HSE06 gives a Ti–Be defect pair (TiGa–BeGa) in monoclinic Ga2O3 (charge +1, spin 1/2, on the Ga site with 4 O at a mean 1.84 Å and the Ga site with 6 O at a mean 2.00 Å, about Cs symmetry, nucleus: Ga with 6 O at 1.94 to 2.10 Å, 4.18 Å from the atom with the most spin, mean of 2 alike) (remark: the isotropic part lacks core polarization) a smallest-magnitude principal value of the ⁶⁹Ga hyperfine tensor of -2.89 MHz, a ⁶⁹Ga A-tensor eigenvalue of intermediate magnitude of -3.48 MHz and a largest-magnitude principal value of the ⁶⁹Ga hyperfine tensor of -3.63 MHz.
HSE06 gives a vacancy–Sn defect pair (VN–SnGa) in α-GaN (charge +1, spin 1/2, about C1 symmetry, nucleus: Ga with 3 N at 1.92 to 1.94 Å, 3.4 Å from the atom with the most spin) (remark: the isotropic part lacks core polarization) a smallest-magnitude principal value of the ⁶⁹Ga hyperfine tensor of 395 MHz, a ⁶⁹Ga A-tensor eigenvalue of intermediate magnitude of 397 MHz and a largest-magnitude principal value of the ⁶⁹Ga hyperfine tensor of 485 MHz.